Cu3Au-type PtNi3; MEAM (force field); mean atomic volume: 12 Å3/atom
CBrAs (R3m, #160); rVV10; electron effective mass m*: 0.96 mₑ
Cs2KZrOF5 (I4mm); DFT-HSE06; C33: 58.79 GPa; C44: 14.53 GPa; isotropic Poisson ratio (VRH): 0.279; polycrystalline longitudinal elastic wave velocity vl: 3.641 km/s; polycrystalline transverse sound velocity: 2.015 km/s; Debye temperature (elastic): 243.9 K
Sc4BSb2 (I4/mmm, #139), (100) in-plane biaxial strain of -3%; DFT-r2SCAN; D(E) averaged from about 0.2 eV below to about 0.2 eV above EF: 0.612 states/eV per atom; mean biaxial stress (tension positive): -6.986 GPa
VPt (P4/nmm), on the lattice of VNi; DFT-r2SCAN; mean nearest-neighbour distance: 2.430 Å; ⟨d⟩ from the Pt site to its 14 NNs: 2.678 Å
C8H6Se2 (P2_1/c, #14), under 3 GPa; r2SCAN+D3(BJ); lowest optical-branch frequency at the BZ center (negative for an imaginary mode): 49.96 cm-1
ScPd4ZnGa2 (P4/mmm, #123), P4/mmm-ordered, unlike-pair fraction 67%; DFT-r2SCAN; D(E) averaged from about 0.4 eV below to about 0.4 eV above EF: 0.394 states/eV per atom; energy measured from that of the P4/mmm ordering with an unlike-pair fraction of 100%: 4.247 meV atom⁻¹
Y2TeO6 (I-42m); DFT-r2SCAN (remark: doubtful: two programs disagree under PBEsol); hole effective mass (harmonic mean over directions): 1.731 mₑ
FeNi9Zn2 (P4/mmm, #123); DFT-PBEsol; theoretical bandgap: 0.0 eV
GeC (germanium carbide) (R3m, #160), using the SiC cell parameters; DFT-HSE06; theoretical bandgap: 3.0 eV
TiAs4 (Cmmm, #65); HSE06+D3(BJ); theoretical bandgap: 0.0 eV
MnFe2Ga (P4/mmm, #123); DFT-r2SCAN (remark: not the ground state); net magnetization: 1.2 Bohr magnetons per atom